First-principles data

LiAlI4 in I-4 was studied in r2SCAN+rVV10, where its max. k_t² equals 0.6 %, its largest longitudinal piezoelectric strain constant d33* equals 6.0 pC/N, its highest effective piezoelectric constant e33 along any direction equals 0.07 C m⁻², its maximum longitudinal piezoelectric voltage coefficient equals 142.0 mV m/N, its hydrostatic piezoelectric charge coefficient equals 0.0 pC/N and its maximum shear piezoelectric coefficient over all crystal orientations equals 20.9 pC/N.